At the PBEsol level, a neutral Rh vacancy defect in RhCu5 (space group No. 65) (Cu-rich case, periodic cell with 36 atoms) shows a formation enthalpy of 1.3 eV. At the PBEsol level, Al incorporated on the Fe sublattice in MnFe2Co2Ni7 (space group No. 123) (sublattice concentration 1/8) shows a DOS near E_F (about ±0.4 eV) of 0.971 states/eV per atom, a spin polarization around the Fermi energy of -20.05 %, a net magnetic moment of the simulation cell (spin only) of 59.06 μ_B and a maximum site-projected spin moment of 3.092 μ_B. According to PBEsol, La3LuAl4O12 (space group No. 229) (remark: doubtful) has an orientationally averaged effective hole mass (harmonic average) of 0.847 m₀. According to TM, V2CrC2 (space group No. 36) (remark: doubtful: it includes the strain energy of another functional's geometry) has an E_form of -0.4 eV/atom. At the LDA+U level, the (001) surface plane of Al2V2O7 (space group No. 15) (film 14.5 angstroms in thickness) shows a magnetization M of 0.2 Bohr magnetons per atom. At the HSE06 level, the (100) surface plane of La4Pd2Ag5 (space group No. 10) (film 7.4 angstroms in thickness) shows a theoretical band gap E_g of 0.0 eV. At the r2SCAN level, a film, in (110) orientation, of TiRu2Ni3Al4 (approximately 8 Å thick, with Pt on the outermost Al sites) shows a work function Φ of 5.1 eV. According to r2SCAN0, Ca2PtO4 (space group No. 55) has a theoretical widest band gap in the vicinity of the Fermi level of 3.854 eV and a theoretical HOMO-LUMO energy gap ΔE_HL of 3.854 eV. According to PET-OMat-S (machine-learned potential), Y substituting for Sc (site 1 of 2) in Sc2GaAl3N6 (space group P4mm) (1 in 8) has a substitution energy E_sub of 1.6 eV. According to r2SCAN+rVV10, Cl substituting for S in Zn4SSe3 (space group P-43m) (1 in 4) has a substitution energy E_sub of 1.8 eV. At the PET-OMat-S (machine-learned potential) level, Cs2HgSnTe4 (space group No. 121) shows a Voigt–Reuss–Hill shear modulus of 5.17 GPa, a polycrystalline Young's modulus (Hill) of 13.67 GPa, a single-crystal elastic constant C11 of 19.62 GPa, a single-crystal elastic constant C12 of 8.83 GPa, a single-crystal elastic constant C13 of 5.74 GPa and a single-crystal elastic constant C33 of 38.35 GPa. At the r2SCAN+rVV10 level, a neutral O vacancy defect (site 4 of 14) in alpha-Y2Si2O7 (pure-element reservoirs, 44-atom supercell) (remark: doubtful: it includes the strain energy of another functional's geometry) shows a formation enthalpy of 6.4 eV. At the r2SCAN level, Sn3CSi12 (space group No. 42) shows a mean atomic volume of 21 Å³/atom. According to mBEEF, Mg4Ce2PtCu (space group Pm) has a magnetization M of 0.3 Bohr magnetons per atom. At the HSE06 level, a neutral Ba vacancy defect (site 2 of 2) in Ba3YFe2O9 (space group No. 164) (pure-element reservoirs, 30-atom supercell) (remark: doubtful: it includes the strain energy of another functional's geometry) shows a formation enthalpy of 9.2 eV. At the r2SCAN level, YLuCl5F (space group No. 107) (remark: doubtful: the cell and its end members may not have kept one structure) shows an energy relative to the composition-weighted average of YLuF6 and YLuCl6 in their Fm-3m forms of 13.79 meV/atom. At the WC level, a neutral O vacancy defect (next to 1 Ge and 2 Sn) in HfSn2GeO8 (space group No. 115) (pure-element reservoirs, 24-atom supercell) (remark: doubtful: it includes the strain energy of another functional's geometry) shows a formation enthalpy of 3.9 eV. At the HSE06 level, SrRhNiSb2 (space group P4/nmm) (remark: doubtful: it includes the strain energy of another functional's geometry) shows an E_form of -0.8 eV/atom. According to PBEsol, Zr2GeSiO8 (space group No. 10) has an average ε_∞ of 4.767 and a zero-frequency electronic refractive index (directional average) of 2.183. According to HSE06, a neutral Rh-on-Zr antisite defect in HfZrMoRh (space group No. 216) (32 atoms per supercell) has a DOS near E_F (about ±0.4 eV) of 0.452 states/eV per atom. According to HSE06, the (100) surface plane of WRhPtNi (space group No. 119) (film 9.5 angstroms in thickness) has a DOS near E_F (about ±0.2 eV) of 0.626 states/eV per atom. At the r2SCAN+D3(BJ)-ATM level, the (100) surface plane of LaAg2Al2 (space group No. 129) (film 8.8 angstroms in thickness) shows a DOS near E_F (about ±0.2 eV) of 0.545 states/eV per atom. At the PBEsol level, the (110) surface plane of cubic MgO2 (film 5.1 angstroms in thickness) shows a surface energy σ of 1.9 J m⁻². According to LDA, a sheet of CdAt2 (space group R-3m) (4 layers) has a cleavage energy E_cl of 0.1 J m⁻². According to r2SCAN, the (11-20) surface of SrHOBr (space group P63mc) (8.3 Å film) has a surface energy σ of 0.4 J m⁻². According to SOGGA, B incorporated on the Si sublattice in Li2CdSiO4 (space group No. 31) (sublattice concentration 1/4) has a net magnetic moment of the simulation cell (spin only) of 1 μ_B and a maximum site-projected spin moment of 0.222 μ_B. According to HSE06, a neutral I vacancy defect (site 3 of 3) in Zn3SbI3 (space group No. 6) (28 atoms per supercell) has a theoretical widest band gap in the vicinity of the Fermi level of 1.831 eV and a theoretical HOMO-LUMO energy gap ΔE_HL of 0.000 eV. According to HSE06, a film, in (010) orientation, of Mn2GeO4 (approximately 14 Å thick, with Zn on the outermost Mn sites) (remark: doubtful) has a theoretical band gap E_g of 1.8 eV. According to r2SCAN+SOC, Zr incorporated on the In sublattice in delafossite AgInO2 (space group No. 166) (sublattice concentration 1/7) has a substitution energy E_sub of -4.3 eV. According to r2SCAN+rVV10, MnNiV2O7 (space group No. 5) (remark: not the ground state) has a theoretical band gap E_g of 0.7 eV. At the HSE06 level, the (010) surface plane of Pb3S2Se (space group No. 11) (film 6.3 angstroms in thickness) shows an E_vac − E_CBM of 3.7 eV. At the HSE06 level, Mg3Gd (space group No. 225) (remark: not the ground state) shows a magnetization M of 1.8 Bohr magnetons per atom.